First-principles data

## monoclinic Pd$_{2}$AgSn$_{8}$ in C2/m, no. 12
r2SCAN results
EFG V$_{zz}$ (Pd): 2.79 ×10²¹ V/m²
η of the EFG at Pd: 0.44
modulus of the palladium nuclear quadrupole coupling e²Qq/h: 44.6 MHz
highest Pd NQR frequency: 12.9 MHz
EFG V$_{zz}$ (Ag): 7.32 ×10²¹ V/m²
η of the EFG at Ag: 0.59

## rhombohedral Ni$_{2}$CoFe$_{3}$(PO$_{4}$)$_{6}$ in R3, no. 146
r2SCAN+U results
EFG V$_{zz}$ (Co): -21.1 ×10²¹ V/m²
η of the EFG at Co: 0.00
modulus of the cobalt nuclear quadrupole coupling e²Qq/h: 214 MHz
highest Co NQR frequency: 45.8 MHz

## In2TiCl5 in Cm
r2SCAN+U+rVV10 results
EFG V$_{zz}$ (In): -3.94 ×10²¹ V/m²
η of the EFG at In: 0.84
modulus of the indium nuclear quadrupole coupling e²Qq/h: 73.6 MHz
highest In NQR frequency: 11.5 MHz
EFG V$_{zz}$ (Ti): 5.20 ×10²¹ V/m²
η of the EFG at Ti: 0.78

## Na3CeF7 in Cm
r2SCAN results
EFG V$_{zz}$ (Ce): 5.69 ×10²¹ V/m²
η of the EFG at Ce: 0.80

## monoclinic In$_{2}$TiBr$_{2}$Cl$_{4}$ in C2/m, no. 12
r2SCAN+U+rVV10 results
EFG V$_{zz}$ (In): 1.52 ×10²¹ V/m²
η of the EFG at In: 0.17
modulus of the indium nuclear quadrupole coupling e²Qq/h: 28.4 MHz
highest In NQR frequency: 4.73 MHz
EFG V$_{zz}$ (Ti): 2.54 ×10²¹ V/m²
η of the EFG at Ti: 0.08

## monoclinic Sr$_{3}$Mg$_{2}$Bi$_{4}$ in C2/m, no. 12
r2SCAN+rVV10 results
EFG V$_{zz}$ (Mg): 0.26 ×10²¹ V/m²
η of the EFG at Mg: 0.60
modulus of the magnesium nuclear quadrupole coupling e²Qq/h: 1.23 MHz
highest Mg NQR frequency: 0.348 MHz

## Tl2ZrI2Br4 in C2/m
r2SCAN+rVV10 results
EFG V$_{zz}$ (Tl): 3.11 ×10²¹ V/m²
η of the EFG at Tl: 0.98
EFG V$_{zz}$ (Zr): 4.56 ×10²¹ V/m²
η of the EFG at Zr: 0.18
modulus of the zirconium nuclear quadrupole coupling e²Qq/h: 19.4 MHz
highest Zr NQR frequency: 5.78 MHz

## monoclinic PbGe$_{2}$Cl$_{6}$ in C2/c, no. 15
r2SCAN+rVV10 results
EFG V$_{zz}$ (Pb): -12.0 ×10²¹ V/m²
η of the EFG at Pb: 0.67
EFG V$_{zz}$ (Ge): -9.90 ×10²¹ V/m²
η of the EFG at Ge: 0.33
modulus of the germanium nuclear quadrupole coupling e²Qq/h: 46.9 MHz
highest Ge NQR frequency: 7.75 MHz

## SrNiCuGa in R3m
r2SCAN results
EFG V$_{zz}$ (Sr): -8.65 ×10²¹ V/m²
η of the EFG at Sr: 0.00
modulus of the strontium nuclear quadrupole coupling e²Qq/h: 63.8 MHz
highest Sr NQR frequency: 10.6 MHz
EFG V$_{zz}$ (Ni): 4.23 ×10²¹ V/m²
η of the EFG at Ni: 0.00

## Sc2Ni2Sn in P4/mbm
r2SCAN results
EFG V$_{zz}$ (Sc): 3.24 ×10²¹ V/m²
η of the EFG at Sc: 0.24
modulus of the scandium nuclear quadrupole coupling e²Qq/h: 17.2 MHz
highest Sc NQR frequency: 3.67 MHz
EFG V$_{zz}$ (Ni): 7.26 ×10²¹ V/m²
η of the EFG at Ni: 0.51

## hexagonal MgNi$_{3}$Rh$_{3}$P$_{4}$ in P$\bar{6}$m2, no. 187
r2SCAN results
EFG V$_{zz}$ (Mg): -0.54 ×10²¹ V/m²
η of the EFG at Mg: 0.00
modulus of the magnesium nuclear quadrupole coupling e²Qq/h: 2.62 MHz
highest Mg NQR frequency: 0.785 MHz
EFG V$_{zz}$ (Ni): 1.02 ×10²¹ V/m²
η of the EFG at Ni: 0.00

## monoclinic CdBO$_{2}$(OH) in P2$_{1}$/c, no. 14
r2SCAN results
EFG V$_{zz}$ (Cd): -3.35 ×10²¹ V/m²
η of the EFG at Cd: 0.77
EFG V$_{zz}$ (H): 2.35 ×10²¹ V/m²
η of the EFG at H: 0.14
modulus of the hydrogen nuclear quadrupole coupling e²Qq/h: 0.163 MHz
highest H NQR frequency: 0.128 MHz

## chalcopyrite CuAlS$_{2}$ in I$\bar{4}$2d, no. 122
r2SCAN results
EFG V$_{zz}$ (Cu): 0.89 ×10²¹ V/m²
η of the EFG at Cu: 0.00
modulus of the copper nuclear quadrupole coupling e²Qq/h: 4.71 MHz
highest Cu NQR frequency: 2.36 MHz
EFG V$_{zz}$ (Al): -0.24 ×10²¹ V/m²
η of the EFG at Al: 0.00

## triclinic K$_{4}$(H$_{3}$PO$_{4}$)(HSO$_{4}$)$_{2}$(SO$_{4}$) in P1, no. 1
r2SCAN results
EFG V$_{zz}$ (P): -3.85 ×10²¹ V/m²
η of the EFG at P: 0.51

## tetragonal Mg$_{2}$WPt$_{9}$ in P4/mmm, no. 123
r2SCAN results
EFG V$_{zz}$ (Mg): 0.13 ×10²¹ V/m²
η of the EFG at Mg: 0.00
modulus of the magnesium nuclear quadrupole coupling e²Qq/h: 0.623 MHz
highest Mg NQR frequency: 0.187 MHz
EFG V$_{zz}$ (W): 1.67 ×10²¹ V/m²
η of the EFG at W: 0.00

## orthorhombic LaNiZn$_{3}$ in Cmcm, no. 63
r2SCAN results
EFG V$_{zz}$ (La): -6.59 ×10²¹ V/m²
η of the EFG at La: 0.45
modulus of the lanthanum nuclear quadrupole coupling e²Qq/h: 32.8 MHz
highest La NQR frequency: 6.89 MHz
EFG V$_{zz}$ (Ni): 4.09 ×10²¹ V/m²
η of the EFG at Ni: 0.23

## tetragonal ScCuAl$_{5}$ in P4/mmm, no. 123
r2SCAN results
EFG V$_{zz}$ (Sc): -0.43 ×10²¹ V/m²
η of the EFG at Sc: 0.00
modulus of the scandium nuclear quadrupole coupling e²Qq/h: 2.31 MHz
highest Sc NQR frequency: 0.496 MHz
EFG V$_{zz}$ (Cu): 0.77 ×10²¹ V/m²
η of the EFG at Cu: 0.00

## tetragonal Ba$_{2}$Zn$_{4}$Ge$_{3}$Si in P$\bar{4}$m2, no. 115
r2SCAN results
EFG V$_{zz}$ (Ba): 3.70 ×10²¹ V/m²
η of the EFG at Ba: 0.10
modulus of the barium nuclear quadrupole coupling e²Qq/h: 21.1 MHz
highest Ba NQR frequency: 10.6 MHz
EFG V$_{zz}$ (Si): -5.47 ×10²¹ V/m²
η of the EFG at Si: 0.00

## orthorhombic Rb$_{3}$NbPo$_{2}$Se$_{2}$ in Fmm2, no. 42
r2SCAN+rVV10 results
EFG V$_{zz}$ (Se): -2.39 ×10²¹ V/m²
η of the EFG at Se: 0.73

## monoclinic Ag$_{2}$Mg$_{2}$TeO$_{6}$ in C2/m, no. 12
r2SCAN results
EFG V$_{zz}$ (Ag): -18.7 ×10²¹ V/m²
η of the EFG at Ag: 0.07
EFG V$_{zz}$ (Mg): 1.12 ×10²¹ V/m²
η of the EFG at Mg: 0.24
modulus of the magnesium nuclear quadrupole coupling e²Qq/h: 5.40 MHz
highest Mg NQR frequency: 1.60 MHz

## tetragonal Li$_{2}$SrHfF$_{8}$ in I$\bar{4}$, no. 82
r2SCAN results
EFG V$_{zz}$ (Sr): -3.34 ×10²¹ V/m²
η of the EFG at Sr: 0.00
modulus of the strontium nuclear quadrupole coupling e²Qq/h: 24.7 MHz
highest Sr NQR frequency: 4.11 MHz
EFG V$_{zz}$ (Hf): -1.83 ×10²¹ V/m²
η of the EFG at Hf: 0.00

## monoclinic ZnZr$_{2}$F$_{11}$ in C2/c, no. 15
r2SCAN results
EFG V$_{zz}$ (Zn): 0.83 ×10²¹ V/m²
η of the EFG at Zn: 0.53
modulus of the zinc nuclear quadrupole coupling e²Qq/h: 2.46 MHz
highest Zn NQR frequency: 0.703 MHz
EFG V$_{zz}$ (Zr): 9.18 ×10²¹ V/m²
η of the EFG at Zr: 0.28

## Hf3CoNi2Al3 in P-62m
r2SCAN results
EFG V$_{zz}$ (Hf): 8.35 ×10²¹ V/m²
η of the EFG at Hf: 0.49
modulus of the hafnium nuclear quadrupole coupling e²Qq/h: 680 MHz
highest Hf NQR frequency: 142 MHz
EFG V$_{zz}$ (Co): 2.00 ×10²¹ V/m²
η of the EFG at Co: 0.00

## monoclinic NaIn(AsO$_{4}$)F in C2/c, no. 15
r2SCAN results
EFG V$_{zz}$ (Na): 1.68 ×10²¹ V/m²
η of the EFG at Na: 0.34
modulus of the sodium nuclear quadrupole coupling e²Qq/h: 4.23 MHz
highest Na NQR frequency: 2.16 MHz
EFG V$_{zz}$ (In): 7.93 ×10²¹ V/m²
η of the EFG at In: 0.29

## orthorhombic BaSb$_{2}$Se$_{4}$ in Cmcm, no. 63
r2SCAN+rVV10 results
EFG V$_{zz}$ (Ba): 6.53 ×10²¹ V/m²
η of the EFG at Ba: 0.25
modulus of the barium nuclear quadrupole coupling e²Qq/h: 37.3 MHz
highest Ba NQR frequency: 18.8 MHz
EFG V$_{zz}$ (Sb): -5.35 ×10²¹ V/m²
η of the EFG at Sb: 0.34

## monoclinic (NH$_{4}$)$_{3}$Zr$_{2}$(SO$_{4}$)F$_{9}$·2H$_{2}$O in C2/m, no. 12
r2SCAN+rVV10 results
EFG V$_{zz}$ (Zr): -4.77 ×10²¹ V/m²
η of the EFG at Zr: 0.64
modulus of the zirconium nuclear quadrupole coupling e²Qq/h: 20.3 MHz
highest Zr NQR frequency: 5.71 MHz
EFG V$_{zz}$ (S): 0.64 ×10²¹ V/m²
η of the EFG at S: 0.63

## tetragonal ADA (NH$_{6}$AsO$_{4}$)
r2SCAN results
EFG V$_{zz}$ (N): 0.027 ×10²¹ V/m²
η of the EFG at N: 0.00
modulus of the nitrogen nuclear quadrupole coupling e²Qq/h: 0.013 MHz
highest N NQR frequency: 0.010 MHz
EFG V$_{zz}$ (As): 0.99 ×10²¹ V/m²
η of the EFG at As: 0.00

## Y5Ir2Te2 in Cmce
r2SCAN+rVV10 results
EFG V$_{zz}$ (Te): 5.70 ×10²¹ V/m²
η of the EFG at Te: 0.59

## Y2Mg3Ag2 in C2/m
r2SCAN results
EFG V$_{zz}$ (Y): -2.26 ×10²¹ V/m²
η of the EFG at Y: 0.51
EFG V$_{zz}$ (Ag): -4.79 ×10²¹ V/m²
η of the EFG at Ag: 0.25

## monoclinic CdPtBr$_{5}$ in C2/c, no. 15
r2SCAN+rVV10 results
EFG V$_{zz}$ (Cd): 10.2 ×10²¹ V/m²
η of the EFG at Cd: 0.29

## tetragonal FeRh$_{2}$Pt in I$\bar{4}$m2, no. 119
r2SCAN results
EFG V$_{zz}$ (Fe): -2.04 ×10²¹ V/m²
η of the EFG at Fe: 0.00

## monoclinic Sc$_{3}$Zn$_{4}$Ga$_{2}$ in C2/m, no. 12
r2SCAN results
EFG V$_{zz}$ (Ga): 6.18 ×10²¹ V/m²
η of the EFG at Ga: 0.01
modulus of the gallium nuclear quadrupole coupling e²Qq/h: 25.6 MHz
highest Ga NQR frequency: 12.8 MHz